Within r²SCAN, CuRu₃ (Pm3̄m, cubic) (remark: doubtful: it includes the strain energy of another functional's geometry) is found to have an energy of mixing from Cu and Ru in the Fm-3m structure of 245.2 meV/atom. Cu₃Ru (Pm3̄m, cubic) was studied in LDA (remark: doubtful: it includes the strain energy of another functional's geometry), where its energy of mixing from Cu and Ru in the Fm-3m structure equals 278.2 meV/atom.